First-principles data

Compound & Symmetry & Functional & Remark & Result \\
\hline
Y$_{2}$Rh$_{5}$AgB$_{2}$ & P4/mbm, #127 & r2SCAN meta-GGA & - & reflectance at 450 nm 47 %; reflectance at 550 nm 52 %; reflectance at 633 nm 60 %; reflectance at 650 nm 60 % \\
Y$_{2}$IrGa & P2$_{1}$/m, #11 & r2SCAN meta-GGA & - & hyperbolic bandwidth 0.00 eV; average interband contribution to Im(ε) in the 800–2500 nm range 37 \\
Sc3ZnO & Cmcm & r2SCAN meta-GGA & - & CIELAB lightness 74; CIE a* -2; CIE b* 9; CIE 1976 a,b chroma 9 \\
LaPu$_{2}$I$_{6}$ & C2/m, #12 & r2SCAN+rVV10 & - & spin polarisation of the current -43 % \\
Nd$_{2}$ScSi$_{2}$ & P4/mbm, #127 & r2SCAN meta-GGA & 4f moments left out & logarithmic volume derivative of the magnetic moment 2.74; bulk modulus (K) 78.6 GPa \\
KLi$_{2}$YI$_{6}$ & R3, #146 & r2SCAN+rVV10 & - & main component V$_{zz}$ of the EFG tensor at K 0.47 ×10²¹ V/m²; K quadrupolar asymmetry parameter η$_{Q}$ 0.00; magnitude of e²qQ/h at the K site 0.690 MHz; K NQR frequency ν$_{NQR}$ (highest line) 0.345 MHz; main component V$_{zz}$ of the EFG tensor at Y 0.32 ×10²¹ V/m²; Y quadrupolar asymmetry parameter η$_{Q}$ 0.00 \\
CaPd2Si3 & C2/m & r2SCAN meta-GGA & - & absorption cross section per unit volume of a small sphere in water from 400 to 700 nm 20 μm²/μm³; absorption cross section per unit volume of a small sphere in water from 700 to 1350 nm 5.6 μm²/μm³ \\
Sc$_{5}$ZrCo$_{4}$ & P4/mmm, #123 & r2SCAN meta-GGA & - & average volume per atom 17.2 Å3/atom \\
NaZnRhF6 & P-31c & r2SCAN meta-GGA & - & electron effective mass in the ab plane 19 m_e \\
La2Ag6In & P-3m1 & r2SCAN meta-GGA & - & heat of formation -0.26 eV atom⁻¹ \\
Ag2NiCl4 & Cmmm & r2SCAN+U & - & main component V$_{zz}$ of the EFG tensor at Ag -3.33 ×10²¹ V/m²; Ag quadrupolar asymmetry parameter η$_{Q}$ 0.08; main component V$_{zz}$ of the EFG tensor at Ni -0.56 ×10²¹ V/m²; Ni quadrupolar asymmetry parameter η$_{Q}$ 0.48; magnitude of e²qQ/h at the Ni site 2.21 MHz; Ni NQR frequency ν$_{NQR}$ (highest line) 1.15 MHz \\
LaIrGe & P6$_{3}$/mmc, #194 & r2SCAN meta-GGA & - & Fermi-level DOS projected onto La 5d orbitals (per eV per La atom) 0.62; Fermi-level DOS projected onto La 4f orbitals (per eV per La atom) 0.11; Fermi-level DOS projected onto Ir 5d orbitals (per eV per Ir atom) 0.64; Fermi-level DOS projected onto Ge 4s orbitals (per eV per Ge atom) 0.034; Fermi-level DOS projected onto Ge 4p orbitals (per eV per Ge atom) 0.60 \\
Sr$_{3}$LaMn$_{2}$O$_{8}$ & Amm2, #38 & r2SCAN+U & metallic, and in good metals electrons carry most of the heat & bulk/shear modulus ratio 1.82; longitudinal wave speed c$_{L}$ 6.53 km/s; shear wave velocity 3.68 km/s; average speed of sound 4.09 km/s; Debye characteristic temperature 515 K; minimum lattice thermal conductivity 1.4 W/mK \\
Ba$_{2}$MgAl$_{7}$ & P$\bar{4}$m2, #115 & r2SCAN meta-GGA & metallic, and in good metals electrons carry most of the heat & electronic heat conductivity λ$_{e}$ at 300 K by the Wiedemann–Franz–Lorenz law 31 W/mK; bulk/shear modulus ratio 1.32; longitudinal wave speed c$_{L}$ 5.56 km/s; shear wave velocity 3.41 km/s; average speed of sound 3.77 km/s; Debye characteristic temperature 387 K; minimum lattice thermal conductivity 0.82 W/mK \\
Na$_{2}$HgMnCl$_{6}$ & P2$_{1}$/c, #14 & r2SCAN+U & - & Bader partial charge averaged over Na sites 0.90 e; Bader partial charge averaged over Hg sites 0.97 e; Bader partial charge averaged over Mn sites 1.47 e; Bader partial charge averaged over Cl sites -0.70 e \\
Sc$_{4}$AsTe$_{2}$Se & P2/m, #10 & r2SCAN meta-GGA & - & density of states at the Fermi energy 0.49 per eV per atom \\
Ti(SO4)2 & R3 & r2SCAN meta-GGA & - & n-type DOS effective mass 17 m_e; conduction-band effective DOS at 300 K 1.7e+21 per cm³; energy separation to the next conduction band 0.00 eV; hole mass 18 m_e; valence-band density-of-states effective mass 16 m_e; valence band effective density of states N$_{v}$ at 300 K 1.6e+21 per cm³ \\
MoMn$_{2}$B$_{4}$ & Immm, #71 & r2SCAN meta-GGA & - & real part of the relative permittivity at 633 nm 2.5; imaginary part of the dielectric function at 633 nm 23 \\
sodium tetracyanoborate & Fd$\bar{3}$m, #227 & HSE06 hybrid DFT & - & calculated energy gap 8.21 eV \\
Sc$_{11}$Ir$_{4}$Al$_{9}$ & Cmmm, #65 & r2SCAN meta-GGA & - & closest Sc–Ir contact distance 2.61 Å; closest Ir–Al contact distance 2.73 Å; closest Sc–Al contact distance 2.93 Å \\
Tl2HgPu3O12 & P-1 & r2SCAN+U & - & energy above the hull (EAH) 196 meV/atom; volumetric mass density 7.92 g/cm^3 \\
Ti$_{6}$RuAs$_{2}$ & P$\bar{6}$2m, #189 & r2SCAN meta-GGA & - & unscreened Drude plasma frequency ħω_p 2.71 eV; minimum unscreened ħω_p over polarizations 1.95 eV; energy of the lowest-lying plasmon 9.59 eV; plasmonic quality factor −ε$_{1}$/ε$_{2}$ at 633 nm 0.15; opaque-surface solar absorptance α$_{sol}$ 41 %; daylight transmittance of a 10 nm film 24 % \\
NaAgPuBr$_{6}$ & P$\bar{3}$1c, #163 & HSE06 hybrid DFT & - & calculated energy gap 1.53 eV \\
Rb2PtSe2 & Immm & r2SCAN+rVV10 & - & elastic modulus c$_{44}$ 16.2 GPa; elastic modulus c$_{55}$ 7.4 GPa; elastic modulus c$_{66}$ 26.6 GPa \\
Mg$_{3}$PtN & Pm$\bar{3}$m, #221 & r2SCAN meta-GGA & - & density of states at the Fermi energy 0.32 per eV per atom \\
C2H14N2Nd2O16S4 & P21/c & r2SCAN+rVV10 & 4f levels left out & calculated energy gap 5.29 eV \\
MnGaAlO4 & Cmcm & r2SCAN+U & - & closest Al–O contact distance 1.75 Å; closest Ga–O contact distance 1.82 Å; closest Mn–O contact distance 2.18 Å \\
Ta4Nb2C3As3 & C2/c & r2SCAN meta-GGA & - & average volume per atom 14.3 Å3/atom \\
Cs$_{3}$K$_{2}$UO$_{6}$ & C2/m, #12 & r2SCAN meta-GGA & - & intraband plasma frequency 0.53 eV; r.m.s. Fermi speed 0.98 ×10⁵ m/s; ρ$_{0λ}$ product 188 ×10⁻¹⁶ Ω m²; minimum plasma frequency 0.36 eV; maximum plasma frequency 0.72 eV; resistivity × MFP along the best axis 116 ×10⁻¹⁶ Ω m² \\
CaAu4Zn9 & I4/mcm & r2SCAN meta-GGA & - & main component V$_{zz}$ of the EFG tensor at Ca 0.32 ×10²¹ V/m²; Ca quadrupolar asymmetry parameter η$_{Q}$ 0.00; magnitude of e²qQ/h at the Ca site 0.316 MHz; Ca NQR frequency ν$_{NQR}$ (highest line) 0.068 MHz \\
RbFe$_{2}$SnBr$_{8}$ & P1, #1 & r2SCAN+U+rVV10 & - & Bader partial charge averaged over Rb sites 0.87 e; Bader partial charge averaged over Fe sites 1.31 e; Bader partial charge averaged over Sn sites 1.21 e; Bader partial charge averaged over Br sites -0.59 e \\
HfGeAs & P4/nmm, #129 & r2SCAN meta-GGA & - & position of the reflectivity dip 720 nm; dip reflectance 41 % \\